orthorhombic La3PtGa10 (space group Pmmm) by r2SCAN → reflectance at a wavelength of 450 nm 52 %, reflectance at a wavelength of 550 nm 53 %, reflectance at a wavelength of 633 nm 56 %, reflectance at a wavelength of 650 nm 56 %